Calculated properties

1. IrCo2Al3 (P4/mmm), Mn dopant on an Ir site (Mn_Ir), 1 in every 4 substituted: PBEsol+DMFT largest lasting moment of a d shell in the paramagnet 1.789 μB, largest instantaneous moment of a d shell 2.412 μB
2. PdPt2AgO6 (Cmmm): PBEsol+DMFT largest lasting moment of a d shell in the paramagnet 0.029 μB, largest instantaneous moment of a d shell 0.844 μB, mass enhancement of the quasiparticles 1.000
3. TiMn2S6 (C2/m), two-dimensional crystal, 2L: PBEsol+DMFT largest lasting moment of a d shell in the paramagnet 3.139 μB, largest instantaneous moment of a d shell 3.377 μB
4. CrCo4 (I4/m), (001) surface plane, slab thickness = 3.4 Å: PBEsol+DMFT (remark: doubtful: the cells may differ in a second way, such as a distortion that only some of them made, so their differences needn't come from the stated change) largest lasting moment of a d shell in the paramagnet 4.524 μB, largest instantaneous moment of a d shell 4.584 μB
5. V4Se3S5 (Cm): PBEsol+DMFT largest lasting moment of a d shell in the paramagnet 0.588 μB, largest instantaneous moment of a d shell 1.886 μB, mass enhancement of the quasiparticles 1.506
6. alpha-K3NiO2, neutral Ni vacancy (V_Ni), 24-atom simulation cell: PBEsol+DMFT largest lasting moment of a d shell in the paramagnet 1.026 μB, largest instantaneous moment of a d shell 1.149 μB
7. Hf2V2C3 (C2/m): PBEsol+DMFT largest lasting moment of a d shell in the paramagnet 0.119 μB, largest instantaneous moment of a d shell 1.735 μB, mass enhancement of the quasiparticles 1.138
8. tavorite-type LiFeSO4F: PBEsol+DMFT largest lasting moment of a d shell in the paramagnet 3.887 μB, largest instantaneous moment of a d shell 3.901 μB